Compound & Space group & Functional & Result \\
\hline
ScAuTe$_2$ & I-42d & AM05 & directionally averaged hole effective mass (harmonic mean) 0.982 m_0 \\
Cu$_2$SrSiS$_4$ & I-42m & GGA-PBEsol & volume 19 Å^3/atom \\
In$_2$AuPd & P-3m1 & PET-OMat-S (machine-learned potential) & Hill shear modulus 12.76 GPa; polycrystalline Young's modulus (Hill) 36.12 GPa; stiffness matrix element C11 74.13 GPa; stiffness matrix element C12 67.32 GPa; stiffness matrix element C13 55.93 GPa; stiffness matrix element C33 150.9 GPa \\
Zn$_3$PbS$_4$ & P-43m & MS2 & computed energy band gap 0.9 eV \\